At the DFT (r2SCAN) level, Ag2PO3F (C2/c) shows a bulk modulus B of 56 GPa.

At the r2SCAN+rVV10 level, As3La2Y (P-3m1) shows a bulk modulus B of 75 GPa.

According to DFT (r2SCAN), CoGeNiZn (F-43m) has a bulk modulus B of 169 GPa.

According to DFT (r2SCAN), CaRh5Ti4 (P4/mmm) has a bulk modulus B of 145 GPa.

At the DFT (r2SCAN) level, MgPr (Pm-3m) shows a bulk modulus B of 38 GPa.

According to DFT (r2SCAN), CoGaGe (F-43m) has a bulk modulus B of 142 GPa.

At the r2SCAN+U+rVV10 level, Cl3Fe (P312) shows a bulk modulus B of 20 GPa.

According to DFT (r2SCAN), Au2Mg3Sn (P4/mmm) has a bulk modulus B of 70 GPa.